First-principles data

compound, case, theory, remark, "initial-state Zr 3d binding energy shift due to the defect, for a single atom 1.8 Å from the defect centre [eV]", "initial-state Zr 3d binding energy shift due to the defect, for a single atom 1.9 Å from the defect centre [eV]", "initial-state Zr 3d binding energy shift due to the defect, for a single atom 2.1 Å from the defect centre [eV]", "initial-state O 1s binding energy shift due to the defect, for a single atom 2.3 Å from the defect centre [eV]", initial-state contribution to the defect-induced O 1s binding-energy shift ΔEB of an individual atom 2.4 Å from the defect center (algebraically lower of 2 distinct shifts at that distance) [eV], initial-state contribution to the defect-induced O 1s binding-energy shift ΔEB of an individual atom 2.4 Å from the defect center (algebraically higher of 2 distinct shifts at that distance) [eV]
amorphous Al2O3 capped with amorphous ZrO2, "O vacancy (charge 0; 5.7 Å into the amorphous ZrO2 from the interface; nearest its centre are Zr at 1.8 Å, Zr at 1.9 Å and Zr at 2.1 Å) in a stack", PBEsol on HSE06 geometries, atoms' shifts narrowly missed their lab check; one small model of the interface; includes a wider rearrangement of the stack, -0.42, -0.22, -0.17, 0.17, 0.25, 0.45